Computed values

C2H2 adsorbed on Ru(10-15)
functional: rev-vdW-DF2
zero-point energy change on adsorption: 0 eV
net Bader charge on the adsorbate: -0.70 e
work function change on adsorption (one adsorbate per 1.35 nm²): -0.16 eV
highest harmonic wavenumber of the adsorbate: 2935 cm-1

α-quartz SiO2 [P3221], interstitial Fe, charge +1, spin 3/2, about C2 symmetry, nucleus: Fe with 4 O at 2.11 Å, part of the defect and with the most spin
functional: r2SCAN on HSE06 geometries
remark: transition-metal guests' couplings missed their lab check; the orbital term is left out, and may be large
isotropic ⁵⁷Fe hyperfine coupling a: -31.4 MHz
axial ⁵⁷Fe hyperfine coupling b (A∥ = a + 2b): -1.38 MHz

low-density non-crystalline InGaZnO4 (mass density 4.75 g/cm³), Ga atom (bonded to 4 O at 1.82 to 1.89 Å), non-defective cell, melt-quench realization 2
functional: DFT-r2SCAN
remark: such values missed their lab check; a learned potential made the glass
quadrupole coupling C_Q of ⁷¹Ga: 16.4 MHz
field-gradient asymmetry η: 0.74

biaxially strained Cl-covered Si(001)-(2×1), ε = +3.0%, reaction H2(g) + Cl* → H* + HCl(g) (exchange with a surface group; the two bonds swap partners) at a surface Si atom, surface cell area 2.51 nm²
functional: ωB97M-V//r2SCAN+rVV10
remark: not checked against measurements
activation barrier (from the adsorbed state): 1.96 eV
transition-state energy (relative to the separated reactants): 1.92 eV
reverse barrier (from the adsorbed products): 1.32 eV

Si-O bond breaking by H3PO4(aq) plus H3O⁺(aq) in SiO2 modeled as a Si(OH)F2-OSiH3 cluster, explicit solvation by 3 extra waters, 1 molar etchant in preassociated form, associative channel
functional: r2SCAN-D4/SMD//B3LYP-D4
remark: this method missed its lab check
Gibbs energy of the product complex relative to the separated reactants (25 °C): 32.4 kJ/mol

diamond-cubic Ge, interstitial Cl diffusion, path: the lowest for long-range travel, charge +1
functional: DD-r2SCAN
remark: a rival form or path lies close; the same calculation in r2SCAN missed its lab check
migration volume (positive if pressure raises the barrier): 3.5 Å³
slope of the migration barrier with tensile biaxial strain in the (001) plane (minimum over orientations): -44 meV/%
slope of the migration barrier with tensile biaxial strain in the (001) plane (maximum over orientations): 25 meV/%
slope of the migration barrier with tensile strain under uniaxial stress along [110] (minimum over orientations): -61 meV/%
slope of the migration barrier with tensile strain under uniaxial stress along [110] (maximum over orientations): 41 meV/%

elementary step CH2NH2* + * → CH2* + NH2* on Mo(110)
functional: harmonic transition-state theory on r2SCAN+rVV10//rev-vdW-DF2
remark: the same calculation in rev-vdW-DF2 missed its lab check on barriers
log10 of the forward rate constant in s⁻¹ (200 °C): 5.1
log10 of the forward rate constant in s⁻¹ (300 °C): 6.5
log10 of the forward rate constant in s⁻¹ (400 °C): 7.6
log10 of the backward rate constant in s⁻¹ (300 °C, per site at unit coverages): -4.3

zincblende GaAs, H_{i} defect, charge 0, spin 1/2, about C3v symmetry, nucleus: Ga with 4 As at 2.43 to 2.46 Å, 6.8 Å from the atom with the most spin, mean of 3 alike
functional: DFT-HSE06
remark: this charge is never the stable one; the isotropic part lacks core polarization
principal ⁶⁹Ga hyperfine value (smallest in size): 60.2 MHz
principal ⁶⁹Ga hyperfine value (middle in size): 61.6 MHz
principal ⁶⁹Ga hyperfine value (largest in size): 66.7 MHz

hydroxylated (-111) face of monoclinic-phase HfO2 bearing 2.3 terminal and 2.3 bridging OH groups per square nanometer, surface Hf atom (bonded to 6 O, and to Ru of the adsorbate; 1.9 Å below the adsorbate-free surface's top heavy atom) beside the adsorbed product of the step O-H* + Ru(EtCp)2 → O-Ru(EtCp)* + EtCpH, θ = 0.76 nm⁻²
functional: r2SCAN+rVV10
remark: the product may have lower forms
shortest bond length Hf-O: 2.00 Å
longest bond length Hf-O: 2.21 Å
bond length Hf-Ru (to the adsorbate): 2.83 Å

additional O adatom on Rh(111) already carrying 5.1 O atoms/nm², 1.57 nm² surface supercell
functional: optB88-vdW//rev-vdW-DF2
remark: the same calculation in rev-vdW-DF2 missed its lab check on clean surfaces
formation energy (against H2O(g) and H2(g)): 0.70 eV

S substituting for Ir at the metastable form of the coincidence interface of IrAl(110) with O-terminated α-quartz SiO2(0001), solute on an Ir site 0.1 Å from the interface, one per 1.27 nm², 10:6 cell match, 0° rotation, SiO2 strain 1.4% and -0.6%
functional: DFT-r2SCAN
remark: not checked against measurements; an idealized interface, with no sites tried inside the SiO2; the partner has distorted; the clean interface may be only metastable; the host has moments that may be an artifact; the solute relaxes over 1 Å off that site
segregation energy from a substitutional site in bulk IrAl (negative if bound): -4.48 eV

amorphous Al2O3 with 7.2 OH per nm², iodoethane adsorbed, 1.11 nm² cell
functional: transition-state theory on ωB97M-V//r2SCAN+rVV10
remark: not checked against measurements; one patch of a glass that a learned potential made; the slab has a lower form
Arrhenius activation energy of molecular desorption (250 °C): 0.60 eV
log10 of the rate constant of molecular desorption in s⁻¹ (150 °C): 9.3
log10 of the rate constant of molecular desorption in s⁻¹ (250 °C): 10.7
log10 of the rate constant of molecular desorption in s⁻¹ (350 °C): 11.6
log10 of the rate constant of molecular desorption in s⁻¹ (450 °C): 12.2

Si–N bond cleavage in Si(CH3)(OH)2-NHSiH3 (a cluster model of SiCN) by OH⁻ in aqueous solution, 3 additional explicit water molecules, 1 M etchant, associative pathway, not the lowest path found
functional: DLPNO-CCSD(T)/CBS//B3LYP-D4 plus ωB97M-V/SMD solvation
remark: this method missed its lab check; ωB97M-V's Si-N barriers are far below those from measured etch rates
Gibbs energy barrier at 25 °C (largest rise from the reactants or any minimum reached first): 71.2 kJ/mol

amorphous 1:3:6 indium-gallium-zinc oxide, Ga atom (bonded to 4 O; 3.96 Å from the defect) at an O vacancy holding one H (charge -1; as H on metal; the missing O was bonded to 1 In, 1 Ga and 1 Zn; nearest metals Ga at 2.1 Å, Zn at 2.3 Å, Zn at 3.1 Å, In at 3.4 Å and Zn at 3.5 Å)
functional: DFT-r2SCAN
remark: not checked against measurements; a learned potential made the glass; it may ionize in a larger cell; metals trap two of the electrons, and in HSE06 such forms are almost never as stable as charge +1; without the cell's charged background, about 0.2 eV higher per unit of positive charge; with the core hole its sign may differ
initial-state Ga 1s binding-energy shift (relative to its element's mean in the defect-free film): 0.49 eV
initial-state Ga 1s binding-energy shift (relative to the same atom without the defect): -0.02 eV

β-Si3N4(0001) with surface densities of 6.0 nm⁻² for OH and 6.0 nm⁻² for NH, band of the bend of NH bonded to two Si (mixed with the antisymmetric Si-N stretch of NH bonded to two Si; the higher in wavenumber of 2 such; 9 modes per cell), 1.5 nm² supercell
functional: DFT-PBEsol
remark: not checked against measurements
infrared intensity (per cell, field normal to the surface): 210 km/mol